First-principles data

Within r²SCAN+rVV10, a surface O atom (bonded to Ga, and to Zr of the adsorbate; 0.5 Å below the adsorbate-free surface's top heavy atom) beside the adsorbed product of the step O-Zr(NEtMe)3* + H2O → O-Zr(NEtMe)2(OH)* + HNEtMe (earlier: Zr(NEtMe)4 binds at O-H and loses NEtMe as HNEtMe) on a-InGaZnO4 (6.9 OH/nm²) (coverage = 0.86/nm2) (remark: one small patch, and a learned potential made the glass; the surface is metastable, as it has a lower form; the product may have lower forms) is found to have a d(O–Ga) of 1.81 Å and a bond length between surface O and adsorbate Zr of 1.95 Å.